Computed values

With r²SCAN+rVV10, we obtain for a loss peak (mostly the O-C stretch of CH3 bonded to O; the higher in wavenumber of 2 such) in the infrared difference spectrum (after less before, reacting groups only, field normal to the surface, 20 cm-1 line width) of the step O-H* + O-Hf(OMe)3* → (O)2Hf(OMe)2* + MeOH (earlier: Hf(OMe)4 monomer binds at O-H and loses OMe as MeOH) on amorphous SiO2 with 4.1 OH per nm² (1.5 nm² cell) (remark: not checked against measurements; one small patch, and a learned potential made the glass; the product may have lower forms) an integrated IR intensity of a single line as high as the loss peak, per cell of 10 km/mol.